Calculated properties

hexagonal Nb4VN5 (P-6m2)
functional: HSE03
density of states within about 0.4 eV of the Fermi level: 0.085 states/eV per atom

Ta4NbWP6 (Imm2), neutral Nb-on-Ta antisite (site 2 of 4), 36-atom cell
functional: HISS
density of states within about 0.4 eV of the Fermi level: 0.180 states/eV per atom

Fe3Al2Si (P-3m1), In substituting for Si, 1 in 9
functional: r2SCAN meta-GGA
remark: doubtful
density of states within about 0.4 eV of the Fermi level: 0.533 states/eV per atom
spin polarisation near the Fermi level: -27.03 %
net spin moment of the cell: 16.21 μB
largest spin moment on one atom: 1.831 μB

V3Cr5 (Im-3m)
functional: OFR2
density of states within about 0.4 eV of the Fermi level: 0.816 states/eV per atom

Ca2AgAuPb4 (P-4m2)
functional: DFT-LDA
density of states within about 0.4 eV of the Fermi level: 0.475 states/eV per atom

tetragonal Ta2NbAl9 (I4/mmm)
functional: MVS
density of states within about 0.4 eV of the Fermi level: 0.152 states/eV per atom

trigonal In2Ga2N3As (P3m1), Ge replacing As, 1 in 4
functional: HSE06 hybrid DFT
density of states within about 0.4 eV of the Fermi level: 0.075 states/eV per atom

tetragonal FeIr3Ag2Rh10 (P4mm), middle pair
functional: HSE06 hybrid DFT
density of states within about 0.4 eV of the Fermi level: 0.749 states/eV per atom
spin polarisation near the Fermi level: -7.87 %
largest spin moment on one atom: 3.665 μB

monoclinic Ca3Ag7Zn2 (C2/m), neutral Zn vacancy, 36-atom cell
functional: r2SCAN+D3(BJ)-ATM
density of states within about 0.4 eV of the Fermi level: 0.452 states/eV per atom

alpha-Ta2C (P-3m1), Ga replacing Ta, 16.7% Ga
functional: r2SCAN-L
density of states within about 0.4 eV of the Fermi level: 0.372 states/eV per atom

monoclinic Co4Ni3Ag (P2/m), neutral Ag-on-Co antisite defect (next to 4 Ag, 6 Co and 2 Ni), 32-atom cell
functional: optPBE-vdW
density of states within about 0.4 eV of the Fermi level: 1.173 states/eV per atom
spin polarisation near the Fermi level: -71.20 %
net spin moment of the cell: 32.02 μB
largest spin moment on one atom: 1.713 μB

tetragonal Co6HfZr2Si6 (I4/mmm), Bi replacing Si (site 1 of 3), 8.33% Bi
functional: SCAN+rVV10
density of states within about 0.4 eV of the Fermi level: 0.510 states/eV per atom

cubic Fe13Ge3 (Pm-3m), Au replacing Ge, 1 in 6
functional: v2-sregTM
density of states within about 0.4 eV of the Fermi level: 0.810 states/eV per atom
spin polarisation near the Fermi level: -36.51 %
net spin moment of the cell: 62.07 μB
largest spin moment on one atom: 2.614 μB

rhombohedral Ta8CuN9 (R3m), middle pair
functional: HISS
density of states within about 0.4 eV of the Fermi level: 0.181 states/eV per atom

Ba2TiNbO6 (Fm-3m), neutral Ba vacancy, 40-atom cell
functional: MGGAC
density of states within about 0.4 eV of the Fermi level: 0.180 states/eV per atom

orthorhombic BaCo2S3 (Cmcm), As replacing S (4-fold site), 1 in 12
functional: DFT (PBEsol)
density of states within about 0.4 eV of the Fermi level: 0.747 states/eV per atom
spin polarisation near the Fermi level: 4.83 %
net spin moment of the cell: 6.919 μB
largest spin moment on one atom: 0.753 μB

rhombohedral Hf2CS (R3m), N replacing S, 25% N
functional: r2SCAN meta-GGA
density of states within about 0.4 eV of the Fermi level: 0.206 states/eV per atom

La8Ir3Te4Se (R-3m), neutral La interstitial, 32-atom cell
functional: HSE06 hybrid DFT
density of states within about 0.4 eV of the Fermi level: 0.553 states/eV per atom

Ru, vanadium at a substitutional site, 2.78% V
functional: r2SCAN meta-GGA
density of states within about 0.4 eV of the Fermi level: 0.795 states/eV per atom

monoclinic Mn2Au4Pd3 (C2/m)
functional: r2SCAN meta-GGA
remark: not the ground state
density of states within about 0.4 eV of the Fermi level: 0.370 states/eV per atom
spin polarisation near the Fermi level: -20.50 %
largest spin moment on one atom: 4.348 μB

trigonal Ca3RuFe2O9 (P-3m1)
functional: PBEsol+U
density of states within about 0.4 eV of the Fermi level: 0.342 states/eV per atom
spin polarisation near the Fermi level: 49.43 %
largest spin moment on one atom: 3.929 μB

Y8Ge5Te (I-4)
functional: HSE12s
density of states within about 0.4 eV of the Fermi level: 0.633 states/eV per atom

cubic Au (Im-3m)
functional: WC
density of states within about 0.4 eV of the Fermi level: 0.278 states/eV per atom

rocksalt ZrN (Fm-3m), neutral H interstitial, 32-atom cell
functional: r2SCAN meta-GGA
density of states within about 0.4 eV of the Fermi level: 0.300 states/eV per atom

hexagonal RuCo5Cu2 (P-6m2), Ni replacing Cu, 25% Ni
functional: DFT-LDA
density of states within about 0.4 eV of the Fermi level: 1.167 states/eV per atom
spin polarisation near the Fermi level: -22.51 %
net spin moment of the cell: 15.54 μB
largest spin moment on one atom: 1.557 μB

cubic TiPdNi4 (F-43m), Au replacing Pd, 1 in 4
functional: vdW-DF3-opt1
density of states within about 0.4 eV of the Fermi level: 1.008 states/eV per atom

monoclinic MgSc5Se6 (C2/m)
functional: r2SCAN meta-GGA
density of states within about 0.4 eV of the Fermi level: 0.547 states/eV per atom

trigonal Co2AlSi2 (P-3m1), As replacing Co, 8.33% As
functional: r2SCAN meta-GGA
density of states within about 0.4 eV of the Fermi level: 0.259 states/eV per atom

LaHfGe3 (P63/mmc), neutral He interstitial, 30-atom cell
functional: DFT-LDA
density of states within about 0.4 eV of the Fermi level: 0.276 states/eV per atom

trigonal Ru7Rh5 (P3m1)
functional: vdW-DF
density of states within about 0.4 eV of the Fermi level: 1.071 states/eV per atom

rhombohedral Bi3S4 (R-3m), P replacing S (3-fold site), 1 in 16
functional: optB86b-vdW
density of states within about 0.4 eV of the Fermi level: 0.303 states/eV per atom

Ti2Ni2Ag (P4/mbm), Zr substituting for Ti, 1 in 12
functional: r2SCAN meta-GGA
density of states within about 0.4 eV of the Fermi level: 0.749 states/eV per atom